Simulation summary

At the spin-polarised G₀W₀@r²SCAN level, TiV2O4 (Fd-3m) (start: r²SCAN) shows an energy of the lowest unoccupied d state above the CBM (G0W0 from r2SCAN) of 0.00 eV.